According to PBE, the (10-10) surface of SnSi3 in P-3m1 (3.5 Å film, hydrogen-capped) has a slab thickness between the outermost non-H nuclei of 1.451 angstrom and a minimum interatomic distance excluding H atoms of 2.358 angstrom.